First-principles data

LaAu2Al2 [P4/nmm]
functional: r²SCAN
formation energy: -0.83 eV per atom

ZrTi3As2 [I4mm]
functional: r²SCAN
formation energy: -1.00 eV per atom